DFT-PBEsol gives cubic Ag7 Au4 In4 Ni1 (#215) (remark: doubtful: the cell and its end members may not have kept one structure) an energy of mixing from Ni2AuIn and Ag2AuIn in the Fm-3m structure of 16.33 meV/atom.